Computed values

With DFT (r2SCAN), we obtain for In on a lattice site next to H in an interstitial position (In_Si–Hᵢ) in Si (charge 0, C1 but nearly Cs symmetry, atom: the defect's H, with 1 Si and 1 In as neighbours) a bond angle θ(Si-H-In) of 149 degrees.